Calculated properties

compound	symmetry	theory	result
Pt$_3$Se$_4$	Fd$\bar{3}$m	DFT (r2SCAN)	minimum platinum–selenium bond distance d$_{min}$ 2.46 Å
BaGa$_3$Mg	I$\bar{4}$m2	DFT (r2SCAN)	5d-projected local density of states at the Fermi level per eV per barium atom 0.50; 4s-projected local density of states at the Fermi level per eV per gallium atom 0.032; 4p-projected local density of states at the Fermi level per eV per gallium atom 0.37